Simulation summary

Crystal	Space group	System	Functional	Result
Hf4P	Pm-3m	-	M06-SX	DOS near EF (about ±0.2 eV) 0.477 states/eV per atom
CuTi2As3	P-4m2	-	r2SCAN+SOC	DOS near EF (about ±0.2 eV) 0.507 states/eV per atom
YAu2Si2	I4/mmm	in the unit cell of YFe2Si2	vdW-DF3-opt2	DOS near EF (about ±0.2 eV) 0.213 states/eV per atom
CaCu3B2	P6/mmm	-	MS-PBEl	DOS near EF (about ±0.2 eV) 0.513 states/eV per atom
Sn	P-62m	-	DFT (PBEsol)	DOS near EF (about ±0.2 eV) 0.571 states/eV per atom
SnPt2Se6	P-3m1	-	DFT-LDA	DOS near EF (about ±0.2 eV) 0.134 states/eV per atom
Pd4Ni	I4/mmm	-	DFT (PBEsol)	DOS near EF (about ±0.2 eV) 1.625 states/eV per atom; spin polarization near the Fermi level -41.62 %; modulus of rigidity (Hill average) 70.94 GPa; Hill-averaged Young's modulus 190.8 GPa; c11 310.2 GPa; c12 127.5 GPa
ScZrNi4Ga2	P-6m2	in the unit cell of LaZrNi4Ga2	r2SCAN+rVV10	DOS near EF (about ±0.2 eV) 0.660 states/eV per atom
NbWAu2	Pmmm	-	OFR2	DOS near EF (about ±0.2 eV) 0.835 states/eV per atom; mean Fermi speed 4.549 10⁵ m/s
PdNi2Sn4	R-3m	-	HSE12	DOS near EF (about ±0.2 eV) 0.250 states/eV per atom
HfScTa4	F-43m	-	DFT (PBEsol)	DOS near EF (about ±0.2 eV) 2.203 states/eV per atom; orientationally averaged unscreened plasma frequency 4.343 eV; ρ × λ (directional average) 7.032 10⁻¹⁶ Ω m²
RbMoSeO6	P312	+3% uniaxial strain along [11-20]	AM05+U	DOS near EF (about ±0.2 eV) 0.194 states/eV per atom
RuIr	P3m1	-	r2SCAN+rVV10	DOS near EF (about ±0.2 eV) 0.843 states/eV per atom
CaZn2Sn	Fm-3m	-	BEEF-vdW	DOS near EF (about ±0.2 eV) 0.260 states/eV per atom
Ti2InN	R3m	-	AM05	DOS near EF (about ±0.2 eV) 0.563 states/eV per atom; mean Fermi speed 2.701 10⁵ m/s
Sr4CdCuP2As2	Pm	-	DFT-LDA	DOS near EF (about ±0.2 eV) 0.424 states/eV per atom